Computed values

Rb2Pd(NO2)2Cl2 (space group Cmce) by DFT (r2SCAN) => electron mass (along c) 2.1 m_e, electron mass (along b) 2.3 m_e, electron mass (along a) 3.7 m_e
Tl₄La₃NpS₈ (space group R3̄m) by r²SCAN+rVV10 => electron mass (in the ab plane) 1.7 m_e, electron mass (along c) 2.3 m_e
Ba₃TiS₅ (space group I4/mcm) by r²SCAN+rVV10 => electron mass (in the ab plane) 2.4 m_e, electron mass (along c) 2.0 m_e
YCrPaO₆ (space group P312) by DFT (r2SCAN) => electron mass (in the ab plane) 2.3 m_e, electron mass (along c) 10 m_e
AcFePuO₆ (space group P312) by r²SCAN+U => electron mass (in the ab plane) 8.6 m_e
Cu₃VTe₃S (space group R3m) by DFT (r2SCAN) => electron mass (in the ab plane) 2.1 m_e, electron mass (along c) 2.2 m_e
Ca₂CdSnBr₈ (space group P2/m) by r²SCAN+rVV10 => electron mass (at 14° from [10−1]) 0.79 m_e, electron mass (along b) 1.4 m_e, electron mass (at 17° from [101]) 4.4 m_e
FePSe (space group P21/c) by DFT (r2SCAN) => electron mass (at 6° from [101]) 2.4 m_e, electron mass (along b) 2.9 m_e, electron mass (at 6° from [10−1]) 3.6 m_e
CaAlPO (space group Pmc2₁) by DFT (r2SCAN) => electron mass (along a) 0.15 m_e, electron mass (along b) 0.81 m_e, electron mass (along c) 0.94 m_e
Li₂LaPrO₂Se₂ (space group P4mm) by DFT (r2SCAN) => electron mass (in the ab plane) 0.40 m_e, electron mass (along c) 1.5 m_e
TbZn₃As₃ (space group P6₃/mmc) by DFT (r2SCAN) => electron mass (in the ab plane) 0.35 m_e, electron mass (along c) 1.9 m_e
CsNa₂BSe₃ (space group Pmmn) by r²SCAN+rVV10 => electron mass (along a) 0.70 m_e, electron mass (along c) 4.0 m_e, electron mass (along b) 4.6 m_e
K3ReH8 (space group I-42m) by DFT (r2SCAN) => electron mass (in the ab plane) 2.7 m_e, electron mass (along c) 1.1 m_e
cuprous bromide (space group P6₃/mmc) by DFT (r2SCAN) => electron mass (in the ab plane) 0.15 m_e, electron mass (along c) 0.54 m_e; vs measured: CuBr (zinc blende, F-43m): electron mass = 0.21 m_e; CuBr (zincblende, F-43m): electron mass = 0.2 m_e
Bi₃PoCl₇ (space group P3m1) by r²SCAN+rVV10 => electron mass (in the ab plane) 0.38 m_e, electron mass (along c) 2.6 m_e
CaBr4 (space group P-1) by r²SCAN+rVV10 => electron mass (at 8° from [11−1]) 0.31 m_e, electron mass (at 8° from [1−10]) 6.7 m_e, electron mass (at 7° from [101]) 20 m_e